* normal spinel magnesium aluminate, erbium-for-magnesium substitution (ErMg): DD-RSH-CAM nearest-neighbour distance d_NN of Er (neighbour: O), charge +1 2.06 Å, off-center displacement of Er (charge state +1) 0.00 Å, nearest-neighbour distance d_NN of Er (neighbour: O), charge -1 2.08 Å, off-center displacement of Er (charge state -1) 0.13 Å